Crystal & Symmetry & Theory & Result \\
\hline
Ca2LaZn3 & P4/mmm, no. 123 & r²SCAN & net moment 0.0 μB/atom \\
C14H13BrN2O2S & P-1, no. 2 & r2SCAN+rVV10 shifted to the HSE06 gap & refractive index at long wavelengths 1.83; electronic permittivity 3.36; refractive index at 589 nm 1.90; birefringence at long wavelengths 0.251; birefringence at 589 nm 0.328; Abbe number 14 \\
TiV4Cr & P21/m, no. 11 & r²SCAN & quadrupole coupling size (Cr) 4.02 MHz; highest NQR line (Cr) 2.01 MHz \\
Na2AgCeCl8 & P-1 & r2SCAN+rVV10 & energy above hull 42 meV/atom; cohesive energy 3.47 eV/atom; density 3.05 g/cm³ \\
KLiTl2Cl8 & I-4, no. 82 & r2SCAN+rVV10 & distance to the next valence band 0.00 eV \\
Fr2NaCmBr6 & Fm-3m, no. 225 & r2SCAN+rVV10 & site moments (Cm) 6.72 μB \\
Na3H2F & P-3m1, no. 164 & HSE06 & calculated least direct gap 5.93 eV; calculated band gap with spin-orbit coupling 4.79 eV \\
LaMg11Rh & C2/m, no. 12 & r²SCAN & elastic constant (C46) 0.7 GPa \\
Ba2PdSe & Cmcm, no. 63 & r2SCAN+rVV10 & bulk modulus 35 GPa \\
Er2Pd2Pb & P4/mbm, no. 127 & r²SCAN & interband ε2 (0.5 eV) 48; interband ε2 (0.75 eV) 44; interband ε2 (1 eV) 42; interband ε2 (1.25 eV) 25; interband ε2 (1.5 eV) 18; interband ε2 (2 eV) 18 \\
Cs2TiF7 & C2/c, no. 15 & r²SCAN & net moment 0.1 μB/atom \\
Y2Ga7 & P-3m1, no. 164 & r²SCAN & interband ε2 (0.5 eV) 106; interband ε2 (0.75 eV) 77; interband ε2 (1 eV) 55; interband ε2 (1.25 eV) 50; interband ε2 (1.5 eV) 37; interband ε2 (2 eV) 30 \\